{"compound": "WMo3S4Se4", "space_group": "P-6m2", "system": "neutral molybdenum vacancy defect (next to 3 S and 3 Se), 36-atom cell, chemical potentials of the pure elements", "method": "rev-vdW-DF2", "formation energy E_f [eV]": 5.54}
{"compound": "Mg2HfPd9", "space_group": "P4/mmm", "system": "Zn substituting for Mg, 1 in 4", "method": "BEEF-vdW", "D(E) averaged from about 0.4 eV below to about 0.4 eV above EF [states/eV per atom]": 0.794}
{"compound": "Pb2Sn2HgS5", "space_group": "Cm", "method": "HSE06", "volume per atom [A^3/atom]": 26.0}
{"compound": "Ho2PdZn", "space_group": "P4/mmm", "method": "SevenNet-l3i5 (machine-learned potential)", "Hill-averaged shear modulus GH [GPa]": 19.09, "E_VRH [GPa]": 53.02, "elastic modulus C11 [GPa]": 111.1, "elastic modulus C12 [GPa]": 66.01, "elastic modulus C13 [GPa]": 65.18, "elastic modulus C33 [GPa]": 100.4}
{"compound": "Sc2Au2Zn3", "space_group": "C2/m", "method": "PBEsol", "D(E) averaged from about 0.4 eV below to about 0.4 eV above EF [states/eV per atom]": 0.530}
{"compound": "Rh3Bi2S2", "space_group": "R-3m", "system": "neutral Bi vacancy (6-fold site), 28-atom cell", "method": "r²SCAN", "mean outward relaxation of the nearest neighbours around the defect [Å]": 0.087, "greatest distance moved by any host atom [Å]": 0.105}
{"compound": "CsYZnTe3", "space_group": "Cmcm", "system": "substitutional bismuth impurity at the yttrium site, 1 out of 6", "method": "MS-B86bl", "remark": "doubtful: it includes the strain energy of another functional's geometry", "energy of substitution [eV]": 3.51}
{"compound": "TaNbWVS8", "space_group": "Pmm2", "method": "PBEsol+DMFT", "largest long-lived d-shell local moment in the paramagnetic state [Bohr magnetons]": 0.868, "largest instantaneous d-shell moment m_inst [Bohr magnetons]": 1.944, "quasiparticle mass enhancement 1/Z": 1.555}
{"compound": "Y3Cu2Ga7", "space_group": "R-3m", "system": "neutral B interstitial, 48-atom cell", "method": "PBEsol", "D(E) averaged from about 0.4 eV below to about 0.4 eV above EF [states/eV per atom]": 0.328}
{"compound": "CoVO4", "space_group": "C2/m", "method": "PET-OMat-S (machine-learned potential)", "volume per atom [A^3/atom]": 11.0}
{"compound": "Cs5CuAs2", "space_group": "R-3m", "method": "r²SCAN", "volume per atom [A^3/atom]": 39.1}
{"compound": "Li3LaAgAu3", "space_group": "Cm", "method": "PBEsol", "volume per atom [A^3/atom]": 18.4}
{"compound": "SnTiO3", "space_group": "P2_1/m", "system": "(010) surface, 7.5 Å thin film", "method": "HSE06", "electron affinity (EA) [eV]": 2.74}
{"compound": "Cs3Li2Br5", "space_group": "Imm2", "system": "neutral cesium vacancy defect (site 2 of 2), simulation box of 30 atoms", "method": "DD-PBE0", "remark": "doubtful: the k-mesh, or the interpolation on it, may be too coarse", "computed maximum bandgap in the neighbourhood of the Fermi energy [eV]": 5.955, "computed energy gap between occupied and unoccupied states [eV]": 0.000, "net spin magnetic moment per cell [Bohr magnetons]": 1}
{"compound": "Ti2Pt9Pd", "space_group": "P4/mmm", "system": "substitutional silver impurity at the platinum site (site 2 of 4), 1 out of 18", "method": "HSE06", "D(E) averaged from about 0.4 eV below to about 0.4 eV above EF [states/eV per atom]": 0.487}
{"compound": "MgNiSi", "space_group": "P4/nmm", "system": "(100) surface, 7.7 Å thin film", "method": "LDA", "remark": "doubtful: it includes the strain energy of another functional's geometry", "specific surface energy [J m-2]": 1.43}
{"compound": "Ge4Si11C", "space_group": "Cm", "system": "neutral Ge vacancy (site 2 of 4), 32-atom cell", "method": "HISS", "D(E) averaged from about 0.4 eV below to about 0.4 eV above EF [states/eV per atom]": 0.109}
{"compound": "In2Ga4Te5Se", "space_group": "Cm", "system": "freestanding sheet, 2 layers thick", "method": "PET-OMAD-S+D3(BJ) (machine-learned potential)", "cleavage energy Ecl [J m-2]": 0.52}
{"compound": "HgZn3S3Se", "space_group": "R3m", "system": "(11-20) surface, 3.9 Å thin film", "method": "HISS", "electron affinity (EA) [eV]": 3.30}
{"compound": "Ag4Cu", "space_group": "C2/m", "method": "r²SCAN", "D(E) averaged from about 0.2 eV below to about 0.2 eV above EF [states/eV per atom]": 0.253}
{"compound": "LaYInGa", "space_group": "F-43m", "system": "(110) surface, 5.3 Å thin film", "method": "r²SCAN", "specific surface energy [J m-2]": 0.89}
{"compound": "La2ScPt4Ga3", "space_group": "P-4m2", "system": "neutral scandium-on-platinum antisite defect (site 2 of 3), 30-atom cell, chemical potentials of the pure elements", "method": "HSE06", "remark": "doubtful: it includes the strain energy of another functional's geometry", "formation energy E_f [eV]": 0.96}
{"compound": "RbTlCdSe2", "space_group": "C2/m", "system": "substitutional arsenic impurity at the selenium site (3-fold site), 1 out of 12", "method": "HISS", "remark": "doubtful", "computed maximum bandgap in the neighbourhood of the Fermi energy [eV]": 1.116}
{"compound": "MgIn2", "space_group": "C2/c", "system": "(001) surface, 20.6 Å thin film", "method": "r²SCAN", "D(E) averaged from about 0.2 eV below to about 0.2 eV above EF [states/eV per atom]": 0.367}